First-principles data

When a single Ti adatom on Cu(111) with both in-plane lattice constants reduced by 3% is calculated with DFT (PBEsol) (remark: the same calculation in r2SCAN+rVV10 missed its lab check on metal adatoms), the adsorption energy relative to the free atom (negative = bound) is -3.841 eV. We ran r²SCAN+rVV10 on a single Ti adatom on Ru(0001) with both in-plane lattice constants reduced by 1.5% (remark: this method missed its lab check on metal adatoms) and found that its adsorption energy relative to the free atom (negative = bound) is -5.804 eV.